[PBEsol] Ir2CoPt [P4mm], (110) surface, 7.6 Å film: average nearest-neighbour interatomic distance = 2.534 Å, separation of the film's two opposite outermost atomic planes = 5.683 Å, shortest nearest-neighbor distance = 2.478 Å
[PBEsol] ErTiGe(0 0 1) surface [P4/nmm, no. 129], t_film = 7.6 Å: average nearest-neighbour interatomic distance = 2.784 Å, separation of the film's two opposite outermost atomic planes = 5.154 Å, shortest nearest-neighbor distance = 2.712 Å
[PBEsol] ordered Ge0.75Si0.25C(0 1 0) surface [Cm, no. 8], t_film = 16.3 Å: average nearest-neighbour interatomic distance = 1.764 Å, separation of the film's two opposite outermost atomic planes = 15.66 Å, shortest nearest-neighbor distance = 1.406 Å
[r2SCAN] MgTa4Rh5(1 0 1) surface [P4/mmm, no. 123], t_film = 11.4 Å: average nearest-neighbour interatomic distance = 2.635 Å, separation of the film's two opposite outermost atomic planes = 10.58 Å, shortest nearest-neighbor distance = 2.489 Å
[PBEsol] Mg8La, thin film exposing the (110) face, around 14 Å thick, {100} surface in the parent cubic setting, substitutional Ca on the outermost Mg sites: average nearest-neighbour interatomic distance = 3.169 Å, out-of-plane distance between the outermost atoms = 12.44 Å, nearest-neighbor distance between a substituted site and the rest of the film = 3.386 Å
[PBEsol] CaMn2NP, (100) film, about 7 Å thick (on the ordered crystal's own axes), with Fe for the outermost Mn: average nearest-neighbour interatomic distance = 1.979 Å, out-of-plane distance between the outermost atoms = 5.337 Å, nearest-neighbor distance between a substituted site and the rest of the film = 1.688 Å
[r2SCAN+D3(BJ)] SiSbTe3 [R-3], sheet, 2 layers: average nearest-neighbour interatomic distance = 2.591 Å, out-of-plane distance between the outermost atoms = 11.15 Å, average spacing between neighboring layers = 7.239 Å
[r2SCAN] Ti2Ni(1 1 0) surface [Cmcm, no. 63], t_film = 8.5 Å: average nearest-neighbour interatomic distance = 2.446 Å, separation of the film's two opposite outermost atomic planes = 6.779 Å, shortest nearest-neighbor distance = 2.253 Å
[HSE06] ordered Mg0.5Hg0.5S(0 1 0) surface [Pna21, no. 33], t_film = 8.1 Å: average nearest-neighbour interatomic distance = 2.417 Å, separation of the film's two opposite outermost atomic planes = 6.535 Å, shortest nearest-neighbor distance = 2.362 Å
[rev-vdW-DF2] MnS2 [R-3m], sheet, 3 layers: average nearest-neighbour interatomic distance = 2.318 Å, out-of-plane distance between the outermost atoms = 14.03 Å, average spacing between neighboring layers = 5.669 Å
[HSE06+D3] ZrP2O6F2 [P-3m1, no. 164], two-dimensional structure, 1 monolayer: average nearest-neighbour interatomic distance = 1.561 Å, out-of-plane distance between the outermost atoms = 6.281 Å, unit-cell parameter a = 5.426 Å
[r2SCAN] BaBi3 [Pm-3m], (111) surface, 11.7 Å film: average nearest-neighbour interatomic distance = 3.372 Å, separation of the film's two opposite outermost atomic planes = 9.547 Å, shortest nearest-neighbor distance = 3.219 Å